Computed values

r²SCAN gives Cd2CuTlSb2Se6 (I-42m, no. 121) a B0 of 25 GPa. r²SCAN predicts that Co4TiSc3 (Im-3m, no. 229) has a B0 of 112 GPa. r²SCAN gives Mn3NTe (Pm-3m, no. 221) a B0 of 92 GPa. r²SCAN gives KBiP2S6 (P21) a B0 of 16 GPa.